Calculations on KCd2ScTe4 (space group P-3m1) with r2SCAN meta-GGA yield a volume of 34.1 Å³/atom.
Calculations on Hg2HfF8 (space group Cc, No. 9) with HSE06 hybrid DFT yield a net magnetic moment of 0.00 μB/atom.